- Si solute at the bcc W Σ13 (510)[001] STGB, GB solute coverage = 1.3 atoms nm⁻²: RPBE (remark: the same calculation in r2SCAN missed its lab check) segregation energy at the most favorable segregation site, referenced to the lowest-energy bulk W site (negative means segregation is favorable) -1.89 eV